crystal & symmetry & case & method & remark & calculated smallest direct gap [eV] \\
\hline
In3GaN4 & P3m1 & +0.5% biaxial strain in the (0001) plane & DFT-PBEsol & doubtful: the gap is so narrow that the bands may be crossed or inverted & 0.048 \\